Simulation summary

Q: What does r2SCAN give for Ge-site-doped SiGe (F-43m) with 3.7×10²⁰ V atoms per cm³ (1.56% of that sublattice) (atomically ordered alloy, neutral dopants on a regular lattice, r2SCAN cell of the dopant-free crystal, SOC off) (remark: not checked against measurements)?
A: The energy separation of the L valley from the lowest conduction band minimum in the undoped crystal is 0.421 eV and the L-valley energy relative to the conduction band edge (doped minus undoped) is -0.008 eV.